DFT results

ZrAsS (space group Immm), (100) surface, 5.4 Å film
functional: r2SCAN+SOC
electron work function: 3.54 eV

ordered Zr$_{0.5}$Ti$_{0.5}$SiSe (space group P4mm, tetragonal), neutral Zr vacancy, 48 atoms per supercell, pure elements as reference
functional: r2SCAN+D3(BJ)-ATM
formation enthalpy: 5.03 eV